Computed values

| crystal | symmetry | system | method | remark | result |
|---|---|---|---|---|---|
| MnFePd$_2$Ni$_4$ | #123 | copper dopant on a palladium site (Cu$_\text{Pd}$) (next to 4 Fe and 8 Ni), doped with 25% copper and biaxially strained by +0.5% in the (001) plane | GGA-PBEsol | - | cell length a 3.660 Å; lattice constant c 7.027 Å; mean dopant–neighbour distance over the 12 closest atoms 2.509 Å; relative change in volume per atom -1.840 % |
| Cs2PbF6 | P-3m1 | (11-20) surface, 12.8 Å film | r²SCAN+SOC | - | IP 8.45 eV |
| CaPd4In2 | - | (100) film, about 8 Å thick (on the ordered crystal's own axes), with Pb for the outermost In | HISS | doubtful | electronic density of states near the Fermi level (within about 0.2 eV) 0.413 states/eV per atom |
| CuCdAlS$_3$(010) | #8 | 3.8 Å thick | PET-OMAD-S (machine-learned potential) | - | surface energy 0.42 J m-2 |